Calculated properties

r2SCAN+rVV10 run on RhAs4 (space group C2/m) finished: volume = 20.5 Å³ per atom
r²SCAN run on Ti11CrGa6 (space group P-31m) finished: volume = 15.8 Å³ per atom
r2SCAN+U run on K2Mn3F9 (space group Cmmm) finished: volume = 14.6 Å³ per atom
r2SCAN+rVV10 run on Ag3PtSbTe4 (space group Pca2_1) finished: volume = 25.1 Å³ per atom
HSE06+D3 run on C2NF3 (space group R3m) finished: volume = 16.9 Å³ per atom
r²SCAN run on TiCoB4 (space group Pbam) finished: volume = 8.0 Å³ per atom
r2SCAN+rVV10 run on MgGaAt5 (space group P-1) finished: volume = 40.2 Å³ per atom
r2SCAN+rVV10 run on Cd4AlPTe4 (space group P2_1) finished: volume = 31.6 Å³ per atom
r²SCAN run on Y2FeRu (space group I4/mmm) finished: volume = 20.5 Å³ per atom
r2SCAN+rVV10 run on Hg2OS (space group P2) finished: volume = 21.5 Å³ per atom
r²SCAN run on BaSiAs2S6 (space group P21), no spin finished: volume = 27.9 Å³ per atom
r²SCAN run on SrY2Te4 (space group C2/m) finished: volume = 37.4 Å³ per atom